First-principles data

## wurtzite aluminum nitride, hydrogen in an interstitial position complexed with substitutional hafnium on the aluminum site, charge -1, spin 1/2, about C1 symmetry, nucleus: N with 4 Al at 1.86 to 1.91 Å, 3.62 Å from the atom with the most spin
DD-PBE0 on HSE06 geometries results
isotropic hyperfine parameter A_iso of ¹⁴N: 26.4 MHz
¹⁴N anisotropic hyperfine constant b (A∥ = a + 2b): 1.78 MHz
e²Qq/h (¹⁴N): -0.22 MHz
Voronoi atomic spin population ρ: 0.050 electrons